Simulation summary

| Compound | Space group | System | Functional | Lattice constant a [Å] | ⟨d⟩ from the doped site to its 8 NNs [Å] | Change in average atomic volume [%] |
|---|---|---|---|---|---|---|
| MgCa2Li | Fm-3m | substitutional Sr impurity at the Ca site, 1 in 16 | GGA-PBE | 7.982 | 3.524 | 1.094 |